[HSE06] L12 NbRh3, (111) face, 8.9 Å thick film: vacuum work function = 4.93 eV
[LDA] Cu2 Ga1 Ge1 La1 (P4/nmm, #129), (100) face, 6.3 Å thick film: vacuum work function = 3.87 eV